{"compound": "VWB4", "space_group": "Pmma", "method": "SG4", "formation energy [eV/atom]": -0.49}
{"compound": "Hf2Pt3Ni3", "space_group": "Pmmm", "method": "PBEsol", "formation energy [eV/atom]": -0.85}
{"compound": "Hf3Pt", "space_group": "Pm-3n", "method": "PET-OMat-S (machine-learned potential)", "formation energy [eV/atom]": -0.52}
{"compound": "BeMg4Se3Te2", "space_group": "Imm2", "method": "r2SCAN", "formation energy [eV/atom]": -1.13}
{"compound": "MnCoPt2Ni2", "space_group": "P2", "method": "r2SCAN", "remark": "doubtful: it includes the strain energy of another functional's geometry", "formation energy [eV/atom]": -0.14}
{"compound": "IrCu5Al", "space_group": "R3m", "method": "HSE06", "formation energy [eV/atom]": 0.00}
{"compound": "PdPtCoTe6", "space_group": "P312", "method": "MACE-MPA-0 (machine-learned potential)", "formation energy [eV/atom]": -0.35}
{"compound": "Zn2CdO3", "space_group": "Cmc21", "method": "MACE-MPA-0+D3(BJ) (machine-learned potential)", "formation energy [eV/atom]": -1.44}
{"compound": "YAl2BP4", "space_group": "Imm2", "method": "r2SCAN", "formation energy [eV/atom]": -0.27}
{"compound": "Hf3TaSe8", "space_group": "R-3m", "method": "r2SCAN", "remark": "doubtful: it includes the strain energy of another functional's geometry", "formation energy [eV/atom]": -1.37}
{"compound": "Ba2Ir2Al7Cd", "space_group": "P2/m", "method": "PET-MAD-S 1.6 (machine-learned potential)", "formation energy [eV/atom]": -0.51}
{"compound": "Ge2BiO3", "space_group": "C2/m", "method": "SCAN+rVV10", "remark": "doubtful: it includes the strain energy of another functional's geometry", "formation energy [eV/atom]": -1.06}